According to r2SCAN+rVV10, a surface Ru atom (bonded to 9 Ru, and to N and Al of the adsorbate; 0.1 Å above the adsorbate-free surface's top heavy atom; one of 3 alike) beside intact adsorbed Al(NMe2)3 on adsorbate-free Ru(0001) (coverage 0.99 × 10¹⁴ cm⁻²) has a shortest bond length Ru-Ru of 2.63 Å, a longest bond length Ru-Ru of 2.89 Å, a bond length Ru-N (to the adsorbate) of 2.28 Å and a bond length Ru-Al (to the adsorbate) of 2.57 Å.